Computed values

With PET-OMat-S (machine-learned potential), we obtain for Mg4Cd3O7 (Imm2) a volume of 14.1 Å³ per atom.
Calculations on Ge2SiN4 (P2_1/m) (+2.4% biaxial strain in the (001) plane) with GLLB-SC yield a calculated direct band gap of 4.610 eV.
Calculations on CsCl-type HgLa (Pm-3m) with PBEsol (remark: without LO-TO splitting) yield an ω_max(Γ) of 81 cm^-1.
Calculations on Ba2MnS3 (P-6) with SevenNet-0 (machine-learned potential) (remark: doubtful: it relaxed to a cell whose proportions differ from the given one's by over 8%) yield a min. optical phonon freq. at Γ (imag. as negative) of 56.57 cm^-1.
With r2SCAN, we obtain for ZrTiN2 (P4/mmm) (+1.5% uniaxial strain along [001]) a volume of 11.1 Å³ per atom.
With PET-OMAD-S (machine-learned potential), we obtain for orthorhombic ZnGeN2 (+3% biaxial strain in the (001) plane, other dimensions held) an energy relative to the unstrained structure of 25.50 meV atom⁻¹ and a mean biaxial stress (tension positive) of 11.22 GPa.
With revPBE+D3, we obtain for an ultrathin sheet of Bi2Te3 a calculated bandgap of 1.03 eV.
With PBEsol, we obtain for ZrSi3O8 (C2/m) (remark: doubtful: it includes the strain energy of another functional's geometry) an E_f of -2.78 eV atom⁻¹.
Calculations on SnGeSi2O8 (Imm2) with PBEsol yield a cell length a of 6.163 angstrom, a lattice parameter b of 6.315 angstrom, a unit-cell parameter c of 5.758 angstrom, a crystallographic density Dx of 5.565 g/cm3 and an average nearest-neighbor distance ⟨dNN⟩ of 1.807 angstrom.
With PET-OMat-S (machine-learned potential), we obtain for Mg2Mn2N (P4/mmm) a volume of 14.2 Å³ per atom.
With vdW-DF-C09, we obtain for WNbC (P3m1) (+1% uniaxial strain along [11-20], other dimensions held) an electronic DOS in a window of about ±0.2 eV centered on the Fermi energy of 0.365 states/eV per atom, an average band velocity magnitude at EF of 6.242 10⁵ m/s, an energy relative to the unstrained structure of 2.143 meV atom⁻¹ and a uniaxial stress (tension positive) of 5.072 GPa.
Calculations on Al3ZnEu2 (R-3m) with PBEsol (remark: doubtful) yield an electronic DOS in a window of about ±0.2 eV centered on the Fermi energy of 1.216 states/eV per atom and a spin polarization near the Fermi level of 54.71 %.